Computed values

Cu₃SbTe₄ in I-42m, No. 121 by HSE06 hybrid DFT => volume 28.2 Å³ per atom
In₃₁PS₁₆Te₃₂ in Cm, No. 8 by HSEsol => calculated band gap 1.25 eV
Co₄Fe₃Si in R-3m, No. 166, elements: metals by r2SCAN meta-GGA => energy of the cheapest swap of two unlike atoms 0.03 eV
NTh₃Y in Pm-3m, No. 221 by r2SCAN meta-GGA => shear modulus 44 GPa, Young's modulus 111 GPa
Ga₂La₄O in I4/mmm, No. 139 by r2SCAN+rVV10 => volume 27.4 Å³ per atom
orthorhombic SiSr₂ in Pnma, No. 62 by r2SCAN meta-GGA => electronic permittivity by r2SCAN 12.40
Ge₄Nb₅ in Pnma, No. 62, (111) slab by r2SCAN meta-GGA => surface energy 1.54 J/m²
O₂Tl₃Y₆ in I4/mmm, No. 139, (001) slab by r2SCAN+rVV10 => surface energy 0.89 J/m²